Crystal; Case; Method; Remark; Common logarithm of the rate coefficient in s⁻¹ for reaction from the adsorbed state at T = 100 °C; Common logarithm of the rate coefficient in s⁻¹ for reaction from the adsorbed state at T = 200 °C; Common logarithm of the rate coefficient in s⁻¹ for reaction from the adsorbed state at T = 300 °C; Common logarithm of the rate coefficient in s⁻¹ for reaction from the adsorbed state at T = 400 °C
α-cristobalite SiO2(101) at a hydroxyl coverage of 4.9 nm⁻² (one OH per silanol Si); "reaction O-AlCl2* + OH → O-AlCl(OH)* + Cl (ligand's substitution by a radical; following O-H* + AlCl3 → O-AlCl2* + HCl; the grafted Al is bonded to one O and one OH of the surface), in-plane supercell area of 1.63 nm²"; transition-state theory on RPBE//r2SCAN+rVV10; "not checked against measurements; an electron probably moves on adsorption; the products lie above the transition state; the surface has already gained unpaired spins"; 7.7; 8.7; 9.3; 9.8